Calculated properties

| Crystal | Space group | Method | Calculated E_g [eV] | expt. |
|---|---|---|---|---|
| beta-Si₃N₄ | - | HSE06@PBE | 5.68 | Si3N4 (amorphous): band gap 5.0 eV (approximate value) |
| YInGa₂Al₂N₆ | No. 1 | GGA-PBEsol | 1.89 | - |